Simulation summary

r2SCAN on r2SCAN+rVV10 geometries run on clean Cu(111) surface, reacted SiH3(OH) (split into H3OSi (on Cu) and H (on Cu)), coverage 1.14 per nm² (remark: other products may be lower) finished: work function with the adsorbate = 5.05 eV
DD-PBE0 on HSE06 geometries run on wurtzite GaN [P6₃mc], Li–Ca defect pair (Liᵢ–Ca_Ga), charge +1, spin 1/2, about Cs symmetry, nucleus: Ca with 5 N at 2.17 to 2.88 Å and 1 Li at 2.47 Å, part of the defect, 2.17 Å from the atom with the most spin finished: quadrupole coupling eQVzz/h of ⁴³Ca = 1.11 MHz, net spin on the atom (in its Voronoi cell) = 0.044 electrons
TASK on r2SCAN geometries run on Zn-doped GaAlAs₂ (P-4m2, 3.12% of Ga sites substituted, 3.4×10²⁰ cm⁻³), ordered alloy, periodic array of neutral dopants, at the undoped r2SCAN lattice, no spin-orbit coupling (remark: not checked against measurements) finished: Fermi level below the valence band edge (undoped host with as many holes in rigid bands) = 0.126 eV, density of states at the Fermi level (undoped host with as many holes in rigid bands) = 4.5e+21 per eV per cm³
PBEsol on r2SCAN+rVV10 geometries run on short-circuited Ru(0001)/Pca2_1-Hf₀.₅Zr₀.₅O₂(111)/Ru(0001) heterostructure, 6 cation planes thick, ordered alloy, hcp Ru strained to fit the film, abrupt single-domain model, polarization counted from cubic fluorite, with Al in place of the metal of the electrode's first plane at its top interface, polarized toward the top interface (remark: not checked against measurements) finished: out-of-plane electric field in the film (negative if it opposes the polarization) = -2.2 MV/cm
LAK on r2SCAN geometries run on ZnO (P63mc) with Ta on 1.39% of the Zn sites (5.9×10²⁰ cm⁻³), periodic array of neutral dopants, at the undoped r2SCAN lattice, site symmetry 3m, no spin-orbit coupling (remark: not checked against measurements; another form is close in energy, and other methods may prefer it) finished: calculated mean energy of the impurity band in the gap (above the valence band edge) = 1.28 eV, calculated bottom of the impurity band in the gap (above the valence band edge) = 1.02 eV, calculated top of the impurity band in the gap (above the valence band edge) = 1.34 eV, filling of the impurity band in the gap = 100 %, share on Ta of the impurity band in the gap = 2 %, share on Ta's neighbors of the impurity band in the gap = 1 %
PBE0-D3(BJ)//ωB97X-D3(BJ) run on gas-phase dissociative ionization e⁻ + Ti(NHMe)(NMe2)3 → Ti(NMe2)3 + NHMe⁺ (rearranged) + 2 e⁻ (remark: not checked against measurements) finished: thermochemical threshold energy at 0 K = 9.55 eV
harmonic transition-state theory on optB88-vdW//rev-vdW-DF2 run on SiCl₂F₂* ⟶ SiCl₂F* + F* on the Si-terminated ZrSi₂(021) surface (c < a < b) (remark: the same calculation in rev-vdW-DF2 missed its lab check on barriers; DFT didn't follow the whole path) finished: log10 of the forward rate constant in s⁻¹ (200 °C) = 6.0, log10 of the forward rate constant in s⁻¹ (300 °C) = 6.9, log10 of the forward rate constant in s⁻¹ (400 °C) = 7.6, log10 of the backward rate constant in s⁻¹ (300 °C, per site at unit coverages) = -0.6, log10 of the reaction probability per collision from the gas (300 °C) = -6.1
r2SCAN with a full core hole run on amorphous InGaZnO₄ generated with a cooling rate of 3 K/ps, O atom (neighbours Ga at 1.96 Å (which has 5 O), In at 2.16 Å (6 O), In at 2.21 Å (6 O), In at 2.26 Å (5 O)), defect-free, quenched sample 6, 1 eV broadening, energy scale calibrated to ZnO's measured peak (remark: not checked against measurements; a learned potential made the glass) finished: peak cross-section of the O K-edge absorption (1st of 3 peaks) = 1.31 Mb, peak cross-section of the O K-edge absorption (2nd of 3 peaks) = 0.77 Mb, peak cross-section of the O K-edge absorption (3rd of 3 peaks) = 0.62 Mb
ωB97M-V with measured sublimation enthalpies and rev-vdW-DF2's formation energy of the solid run on the reaction Ni(CH2CHCH2)Cp(g) + 2 Al(CH3)3(g) → NiAl(s) + 1/8 Al(CH3)2Cp(g) + 7/8 Al(CH2CHCH2)(CH3)2(g) + CpH(g) + 15/8 C2H4(g) + 7/4 H2(g) (remark: this method missed its lab check) finished: reaction enthalpy at 298 K = -0.35 eV
harmonic transition-state theory on r2SCAN+rVV10//rev-vdW-DF2 run on conversion of adsorbed Ru(acac)3 into adsorbed Ru(CH₃C(O)CHC(CH₂)O)(acac)2 plus adsorbed H on Ru(0001) covered beforehand with 5.7 CO per nm², 1.59 nm² cell, acac: acetylacetonate (remark: the same calculation in rev-vdW-DF2 missed its lab check on clean surfaces' barriers; may be too fast, as any rise to the separated fragments isn't counted) finished: log10 of the forward rate constant in s⁻¹ (200 °C) = 11.0, log10 of the forward rate constant in s⁻¹ (300 °C) = 11.4, log10 of the forward rate constant in s⁻¹ (400 °C) = 11.6
r2SCAN ΔSCF run on amorphous In-Ga-Zn oxide (In:Ga:Zn = 1:3:2), metal atom (of those within 4 Å) whose 1s level changes most at interstitial H (charge +1) (remark: not checked against measurements; a learned potential made the glass; without the cell's charged background, about 0.2 eV higher per unit of positive charge; some sites include a lasting rearrangement of the glass) finished: core-level Zn 2p binding-energy shift (relative to its element's mean in the defect-free film, mean over 15 sites where that is Zn) = 0.36 eV, core-level Zn 2p binding-energy shift (relative to its element's mean in the defect-free film, lowest of 15 sites where that is Zn) = -0.06 eV, core-level Zn 2p binding-energy shift (relative to its element's mean in the defect-free film, highest of 15 sites where that is Zn) = 0.88 eV
r2SCAN+rVV10 run on (Be, Ti) co-doped layered hexagonal AlN with 16.7% Be and 16.7% Ti on the cation sites, layers held flat, stress-free, one quasi-random Al32Be8Ti8N48 cell finished: effective coordination number of Al = 4.5, mean bond length of Al = 1.933 Å, effective coordination number of Be = 3.6, mean bond length of Be = 1.830 Å, effective coordination number of Ti = 4.6, mean bond length of Ti = 1.960 Å